Simulation summary

When monoclinic HfZrTi$_{6}$N$_{8}$ [P2/m] is calculated with DFT (PBEsol), the DOS near E$_{F}$ (about ±0.4 eV) is 0.397 states/eV per atom.
We ran r²SCAN+rVV10 on a substitutional silver impurity at the indium site (Ag$_{\mathrm{In}}$) (next to 9 Ta) in hexagonal Ta$_{6}$In$_{5}$ [P6$_{3}$/mmc] (1-in-20 replacement) and found that its DOS near E$_{F}$ (about ±0.4 eV) is 0.493 states/eV per atom.
We ran DFT (LDA) on the (11-20) surface of ZrWC2 [P-6m2] (6.2 Å film) (remark: doubtful: it includes the strain energy of another functional's geometry) and found that its surface energy per unit area is 3.80 J m-2.
We ran AM05 on cubic B$_{4}$SbAs$_{3}$ [P$\bar{4}$3m] and found that its G$_{H}$ is 113.8 GPa, its VRH-averaged elastic modulus E is 263.4 GPa, its energy of mixing ΔE$_{mix}$ (reference states: BSb and BAs, both in space group F$\bar{4}$3m) is 50.43 meV/atom, its Poisson's ratio from the Hill-averaged bulk and shear moduli is 0.158, its Vickers hardness H$_{V}$ from an empirical formula is 17.18 GPa and its polycrystalline P-wave velocity is 7.121 km/s.
We ran DFT (PBE) on the (11$\bar{2}$0) face of rhombohedral CoFe [R$\bar{3}$m] (6.3-Å-thick slab) and found that its magnetic moment is 2.20 Bohr magnetons per atom.
When a two-dimensional structure of trigonal TiS$_{2}$ [P$\bar{3}$m1] (4 ML) is calculated with PBE+D3(BJ), the ⟨d$_{NN}$⟩ is 2.412 Å, the geometric thickness (center to center of the outermost atoms) is 19.59 Å and the average layer spacing d$_{avg}$ is 5.572 Å.
We ran DFT (PBEsol) on trigonal Mg$_{2}$Zn$_{2}$Cd$_{2}$SSe$_{5}$ [P3m1] (remark: doubtful: it includes the strain energy of another functional's geometry) and found that its energy of mixing ΔE$_{mix}$ (reference states: Mg$_{2}$Zn$_{4}$SSe$_{5}$ and Mg$_{2}$Cd$_{4}$SSe$_{5}$, both in space group P3m1) is 19.34 meV/atom.
When a neutral carbon monovacancy (V$_{\mathrm{C}}$) (next to 1 Si and 3 Ta) in hexagonal TaSiC$_{2}$ [P6$_{3}$mc] (32 atoms per supercell, pure elements as reference) is calculated with DFT (PBEsol), the defect formation energy is 0.92 eV.
We ran DFT (LDA) on the (001) face of tetragonal Ti$_{2}$N [I4$_{1}$/amd] (10.9-Å-thick slab) and found that its DOS near E$_{F}$ (about ±0.2 eV) is 0.606 states/eV per atom.
When the (001) face of rock salt KI (17.5-Å-thick slab) is calculated with SevenNet-0 (machine-learned potential), the surface energy per unit area is 0.07 J m-2. Measurements on it find a surface energy of 0.139 J/m² ((001) face, extrapolated to 0 K, cleavage or contact angle).
When a two-dimensional structure of monoclinic BiSbSeTe$_{2}$ [C2/m] (2 ML) is calculated with HSE06@PBE, the conduction band minimum below the vacuum level is 4.30 eV.
When GaAlNP [Pm] is calculated with DFT (LDA), the DOS near E$_{F}$ (about ±0.4 eV) is 0.071 states/eV per atom.
When a substitutional aluminum impurity at the tin site (Al$_{\mathrm{Sn}}$) (site 2 of 6) in trigonal Sn$_{6}$C$_{5}$Ge [P3m1] (1-in-18 replacement) is calculated with DFT (r2SCAN), the DOS near E$_{F}$ (about ±0.4 eV) is 0.071 states/eV per atom.
We ran rSCAN on Zr4C3N [Pm-3m] (remark: doubtful: it includes the strain energy of another functional's geometry) and found that its E$_{form}$ is -1.35 eV per atom.
We ran DFT (PBE) on a neutral As-on-Sb antisite in Ga6P3Sb2As [P1] (48-atom cell, from the pure elements) (remark: doubtful: it relaxed to a cell whose proportions differ from the given one's by over 8%) and found that its defect formation energy is -0.59 eV.
We ran DFT (r2SCAN) on a substitutional nitrogen impurity at the oxygen site (N$_{\mathrm{O}}$) (next to 2 Mg and 4 Zn) in cubic MgZn$_{3}$O$_{4}$ [Pm$\bar{3}$m] (1-in-16 replacement) and found that its substitution energy is 5.05 eV.
When the (010) face of orthorhombic ZrAs$_{2}$ [Pnma] (7.3-Å-thick slab) is calculated with DFT (LDA), the electron work function is 4.62 eV.
When the (001) face of rutile CrO$_{2}$ [P4$_{2}$/mnm] (7.2-Å-thick slab) is calculated with PET-OMat-S (machine-learned potential), the surface energy per unit area is 1.34 J m-2.
When the (001) face of cubic MoGe [P2$_{1}$3] (5.0-Å-thick slab) is calculated with MACE-MPA-0 (machine-learned potential), the surface energy per unit area is 1.42 J m-2.
We ran LAK on tetragonal Y$_{5}$Ir$_{3}$ [P4/ncc] and found that its DOS near E$_{F}$ (about ±0.4 eV) is 0.615 states/eV per atom.
When a two-dimensional structure of monoclinic SnCuO$_{2}$ [Cm] (2 ML) is calculated with DFT (LDA), the electron work function is 4.82 eV.
When a two-dimensional structure of Bi$_{2}$Sb$_{4}$Te$_{9}$ is calculated with hybrid DFT (HSE06), the ionisation energy is 5.44 eV.
We ran DFT (PBE) on the (110) face of fcc Fe [Fm$\bar{3}$m] (4.9-Å-thick slab) and found that its electron work function is 4.00 eV. Measurements on Fe (γ, Fm-3m) find a work function of 4.68 eV (photoelectric).
When the (10$\bar{1}$0) face of Cr$_{2}$GaC MAX phase (4.9-Å-thick slab) is calculated with MACE-MPA-0 (machine-learned potential), the surface energy per unit area is 2.38 J m-2.
When the (100) face of monoclinic Mg$_{4}$PdZn [C2/m] (15.2-Å-thick slab) is calculated with DFT (PBE), the ⟨d$_{NN}$⟩ is 2.768 Å, the distance between the top and bottom atomic planes of the slab is 13.18 Å and the minimum atomic pair distance r$_{min}$ is 2.739 Å.
When orthorhombic TiVMn$_{2}$B$_{2}$ [Fmm2] is calculated with DFT (PBEsol), the ρ$_{calc}$ is 6.571 g/cm^3, the ⟨d$_{NN}$⟩ is 2.191 Å, the mean interatomic distance between vanadium and its 15 nearest neighbouring atoms is 2.556 Å and the mean interatomic distance between titanium and its 15 nearest neighbouring atoms is 2.560 Å.
When monoclinic Fe$_{3}$Co$_{3}$PdPt$_{2}$Ni$_{3}$ [Pm] is calculated with WC, the DOS near E$_{F}$ (about ±0.4 eV) is 1.067 states/eV per atom, the spin polarization near the Fermi level is -41.56 % and the largest single-site spin moment (m$_{max}$) is 2.740 Bohr magnetons.
When a neutral oxygen monovacancy (V$_{\mathrm{O}}$) (next to 2 Zr) in tetragonal HfZrO$_{4}$ [P$\bar{4}$m2] (24-atom supercell at -1% equibiaxial strain parallel to (001), pure elements as reservoirs) is calculated with rSCAN (remark: doubtful: it includes the strain energy of another functional's geometry), the defect formation energy is 6.32 eV.
We ran DFT (LDA) on the (100) face of monoclinic GaAlO$_{3}$ (17.9-Å-thick slab) and found that its ionisation energy is 7.43 eV.
When the (11-20) surface of 2H-SiC [P63mc] (10.8 Å film, hydrogen-capped) is calculated with DFT (PBE), the conduction band minimum below the vacuum level is 2.27 eV.
We ran DFT (PBE) on tetragonal In$_{2}$Al$_{3}$As$_{5}$ [I$\bar{4}$m2] and found that its computed minimum direct energy gap is 0.934 eV.
We ran DFT (PBEsol) on the (11$\bar{2}$0) face of trigonal SrCaCu$_{2}$Sb$_{2}$ [P$\bar{3}$m1] (4.5-Å-thick slab) (remark: doubtful: it includes the strain energy of another functional's geometry) and found that its surface energy per unit area is 0.91 J m-2.